First-principles data

Calculations on the decomposition of surface-bound CH₂CHCCH₂O to surface-bound CHCHCCH₂O and hydrogen adatom on Ru(10-15) with rev-vdW-DF2 (remark: not checked against measurements) yield a reaction energy (each species adsorbed separately) of -0.39 eV.
With optB88-vdW//rev-vdW-DF2, we obtain for the reaction Mo((CH3)3CN)2(N(CH3)2)2* + O* → Mo((CH3)3CN)2(CH3NCH2)(N(CH3)2)* + OH* on Mo(111) (remark: this method puts whole depositions too far uphill) a reaction energy (each species adsorbed separately) of -0.18 eV.
With optB88-vdW//rev-vdW-DF2, we obtain for C₂H₂* → 2 CH* on B-precovered Rh(111) (23.8 B/nm²) (slab cell with a surface area of 1.01 nm²) (remark: not checked against measurements; the surface itself rearranges; the layer rearranges into a lower form than its reference; the layer has a lower arrangement that the search missed) a reaction energy (each species adsorbed separately) of 0.09 eV.
With ωB97M-V//r2SCAN+rVV10, we obtain for the reaction BuSH → SBu* + H* (by S-H scission, opening one of the surface's Si-O bonds; BuSH = butanethiol) on α-cristobalite SiO₂(101) surface with 4.9 NH₂ groups per nm² (in-plane cell area 1.63 nm²) (remark: not checked against measurements; the slab has a lower form; the surface is metastable, as it has a lower form) a reaction energy (from the separated reactants to the adsorbed products) of 1.19 eV.
With RPBE//rev-vdW-DF2, we obtain for the decomposition of surface-bound (CH₃)₃CN to surface-bound CH₃C(CH₂)(CH₃)N and hydrogen adatom on W(110) (remark: not checked against measurements) a reaction energy (each species adsorbed separately) of -0.12 eV.
With RPBE//rev-vdW-DF2, we obtain for the reaction OSiO* → SiO* + O* on Si-terminated PtSi(011) (axes b < a < c) (remark: not checked against measurements; the surface itself rearranges) a reaction energy (each species adsorbed separately) of 1.48 eV.
Calculations on the conversion of adsorbed Ti(NH₃)I to adsorbed Ti(NH₂)(HI) on the N/Ti-terminated TiN(100) surface with optB88-vdW//rev-vdW-DF2 (remark: this method puts whole depositions too far uphill) yield a reaction energy (each species adsorbed separately) of 1.25 eV.
Calculations on NO* → N* + O* on O-precovered Ir(111) (9.7 O atoms/nm²) (slab cell with a surface area of 1.03 nm²) with optB88-vdW//rev-vdW-DF2 (remark: not checked against measurements; the layer rearranges into a higher form than its reference, and a lower one may exist; the search may have missed a lower arrangement of the layer) yield a reaction energy (each species adsorbed separately) of 0.99 eV.
With optB88-vdW//rev-vdW-DF2, we obtain for the reaction SiH3CH2CHCH2* → CH2CHCH2* + SiH3* on Ni-terminated δ-Ni2Si(100) (axes b < a < c) (remark: not checked against measurements) a reaction energy (each species adsorbed separately) of -0.08 eV.
With optB88-vdW//rev-vdW-DF2, we obtain for the TiSi(210) surface reaction SiH₂CH₃* → SiHCH₃* + H* (Si-terminated slab, cell edges b < c < a) (remark: not checked against measurements) a reaction energy (each species adsorbed separately) of 0.15 eV.